1. LiNbO3-type MgO3Ti, Mo replacing Ti, site fraction 1/8: vdW-DF calculated largest gap near EF 2.461 eV, calculated HOMO-LUMO gap 0.000 eV; vs experimental value: undoped MgO3Ti (geikielite, R-3): band gap 3.7 eV
2. KLaTi2O6 (space group Imm2), N substituting for O (site 2 of 3), 1 in 24: DD-RSH-CAM calculated largest gap near EF 3.130 eV, calculated HOMO-LUMO gap 3.130 eV, M_tot per cell 1 μB, largest local spin magnetic moment μ_spin 0.740 μB
3. beta-O7Si2Y2 (space group No. 12), Hf replacing Y, site fraction 1/6: DD-RSH-CAM calculated largest gap near EF 6.066 eV, calculated HOMO-LUMO gap 2.413 eV, M_tot per cell 1 μB
4. NbO5Ta (space group No. 5), neutral Nb monovacancy, supercell of 28 atoms: N12-SX calculated largest gap near EF 3.265 eV, calculated HOMO-LUMO gap 3.265 eV, M_tot per cell 1 μB, largest local spin magnetic moment μ_spin 0.466 μB
5. Ag3TeSe3Br (space group R3m), N substituting for Se, 1 in 12: vdW-DF-C09 calculated largest gap near EF 0.775 eV, calculated HOMO-LUMO gap 0.000 eV
6. AlB2LaO6 (space group No. 148): r²SCAN+D4 calculated largest gap near EF 5.279 eV, calculated HOMO-LUMO gap 5.279 eV
7. HLa2LiO3 (space group No. 71), Zr replacing La, 25% Zr-doped: r²SCAN+rVV10+SOC calculated largest gap near EF 2.591 eV, calculated HOMO-LUMO gap 0.000 eV
8. TiCl2 (space group Fmm2), Zr substituting for Ti, 1 in 12: DD-RSH-CAM calculated largest gap near EF 1.224 eV, calculated HOMO-LUMO gap 1.224 eV